| crystal | symmetry | theory | result |
|---|---|---|---|
| GaZn₃Cu₁₂ | P4/mmm | r²SCAN | resistivity times mean free path along worst axis 8.86 ×10⁻¹⁶ Ω m² |
| HfTaCu | P4/nmm | r²SCAN | resistivity times mean free path along worst axis 22.7 ×10⁻¹⁶ Ω m² |
| AlGaAu₄ | P2₁/c | r²SCAN | resistivity times mean free path along worst axis 13.4 ×10⁻¹⁶ Ω m² |
| Y3CuSn2 | Pnma | r²SCAN | resistivity times mean free path along worst axis 70.5 ×10⁻¹⁶ Ω m² |
| LiSc2Te3 | Immm | r2SCAN+rVV10 | resistivity times mean free path along worst axis 36.5 ×10⁻¹⁶ Ω m² |
| PtPdNi₂Mn | P2₁/m | r²SCAN | resistivity times mean free path along worst axis 14.6 ×10⁻¹⁶ Ω m²; spin polarisation of current 62 % |
| Sc4SiC2Bi | P-6m2 | r²SCAN | resistivity times mean free path along worst axis 196 ×10⁻¹⁶ Ω m² |
| SnIn₄Ca | Cmcm | r²SCAN | resistivity times mean free path along worst axis 15.4 ×10⁻¹⁶ Ω m² |
| Ru₂Sr₂As₂N | C2/m | r²SCAN | resistivity times mean free path along worst axis 76.8 ×10⁻¹⁶ Ω m² |
| Zn₂Rh₇Y₃ | R3̄m | r²SCAN | resistivity times mean free path along worst axis 33.7 ×10⁻¹⁶ Ω m² |
| Pt₂RhW | I4̄m2 | r²SCAN | resistivity times mean free path along worst axis 9.84 ×10⁻¹⁶ Ω m² |
| YSc2Pt | Immm | r²SCAN | resistivity times mean free path along worst axis 13.4 ×10⁻¹⁶ Ω m² |
| Fe₄LuGe₂ | P4₂/mnm | r²SCAN | resistivity times mean free path along worst axis 20.2 ×10⁻¹⁶ Ω m²; spin polarisation of current 44 % |
| Ta₅P₄ | I4/m | r²SCAN | resistivity times mean free path along worst axis 44.8 ×10⁻¹⁶ Ω m² |
| Mn2Pd8Al | C2/m | r²SCAN | resistivity times mean free path along worst axis 25.0 ×10⁻¹⁶ Ω m² |
| Pt₄Sc₃Ge₄ | Immm | r²SCAN | resistivity times mean free path along worst axis 40.4 ×10⁻¹⁶ Ω m² |
| IrNiGe₂ | Pmc2₁ | r²SCAN | resistivity times mean free path along worst axis 30.6 ×10⁻¹⁶ Ω m² |
| Pt₂Pd₂Rh | R3̄m | r²SCAN | resistivity times mean free path along worst axis 12.4 ×10⁻¹⁶ Ω m²; spin polarisation of current -2 % |
| Mg3RhPd | Cmcm | r²SCAN | resistivity times mean free path along worst axis 17.6 ×10⁻¹⁶ Ω m² |
| Ra2Yb(BO3)2 | C2/m | r²SCAN | resistivity times mean free path along worst axis 597 ×10⁻¹⁶ Ω m² |
| Au₄Pd₇Sc | P1̄ | r²SCAN | resistivity times mean free path along worst axis 22.3 ×10⁻¹⁶ Ω m² |
| PdNiP | P4/nmm | r²SCAN | resistivity times mean free path along worst axis 10.7 ×10⁻¹⁶ Ω m² |
| In₃Rh₂Sc₃ | P6̄2m | r²SCAN | resistivity times mean free path along worst axis 17.6 ×10⁻¹⁶ Ω m² |
| Al₅AuLa | P4/mmm | r²SCAN | resistivity times mean free path along worst axis 33.3 ×10⁻¹⁶ Ω m² |